DFT results

formula, symmetry, system, method, strain normal to the (0001) plane [%]
PbSiGe₂, "P3m1, No. 156", +1.5% equibiaxial strain in (0001), GGA-PBE, -0.756
Bi3Te2Se, P3m1, -0.8% biaxial strain in the (0001) plane, PBE+D3(BJ), 0.897
Ti₆HfC₂N₅, "R3m, No. 160", -1.2% equibiaxial strain in (0001), GGA-PBEsol, 0.812
ordered Ta₀.₆Nb₀.₄C, "R-3m, No. 166", -0.5% equibiaxial strain in (0001), GGA-PBEsol, 0.365
Al₃NP₂, "P3m1, No. 156", -1.5% equibiaxial strain in (0001), GGA-PBE, 0.763
Sn2S2SeTe, P3m1, -1% biaxial strain in the (0001) plane, PBE+D3(BJ), 0.949
AlNb₂C MAX phase, -, -1.5% equibiaxial strain in (0001), GGA-PBE, 1.200
trigonal Te, P3121, -2% biaxial strain in the (0001) plane, GGA-PBE, 1.288
TlRbYb₂S₂Se₂, "R3m, No. 160", -3.6% equibiaxial strain in (0001), GGA-PBEsol, 3.386
V3BiSb, R-3m, -0.5% biaxial strain in the (0001) plane, r²SCAN, 0.352
MoWTa₂Se₈, "P3m1, No. 156", +3% equibiaxial strain in (0001), PBE+D3(BJ), -0.993
ZrHf₄CN₄, "R3m, No. 160", -2% equibiaxial strain in (0001), GGA-PBE, 1.642